{"formula": "Ge₄Li₉", "sg": "P6₃/mmc", "case": "[11̄00]–[112̄0] shear strain: +2.25%", "xc": "PBE", "⟨d_NN⟩ [angstrom]": 2.604, "smallest first-neighbour distance of germanium [angstrom]": 2.417, "d_max from Ge to its first coordination shell [angstrom]": 3.208}
{"formula": "wurtzite gallium nitride", "case": "at 5 gigapascals", "xc": "GFN1-xTB (tight binding)", "wavenumber of the lowest-lying optical phonon at the Brillouin zone centre (negative if imaginary) [1/cm]": 95.52}
{"formula": "fluorite-type strontium fluoride", "xc": "PBE", "formation enthalpy [eV/atom]": -3.9, "measured": "formation enthalpy = -1214.6 kJ/mol (298 K)"}
{"formula": "Ba₂ClP", "sg": "R3̄m", "case": "+0.8% [112̄0] uniaxial strain", "xc": "PET-OMat-S (machine-learned potential)", "energy relative to the unstrained structure [meV atom⁻¹]": 0.320, "applied uniaxial stress (σ > 0 for tension) [GPa]": 0.348}
{"formula": "C₅GeSi₄", "sg": "R3m", "xc": "LAK", "remark": "doubtful: it includes the strain energy of another functional's geometry", "formation enthalpy [eV/atom]": -0.1}
{"formula": "AsMg₃P", "sg": "Cmme", "case": "-3% (100) biaxial strain", "xc": "PBEsol", "computed direct band gap [eV]": 0.847}
{"formula": "Al₄SSe₂Te", "sg": "P3m1", "xc": "PBE+D3(BJ)", "wavenumber of the lowest-lying optical phonon at the Brillouin zone centre (negative if imaginary) [1/cm]": 23.37}
{"formula": "F₅MgV", "sg": "C2/c", "xc": "PBE+U", "computed E_CBM − E_VBM over the mesh k-points only (may exceed the true E_g, taken as 0 if below 0.1 eV) [eV]": 2.42}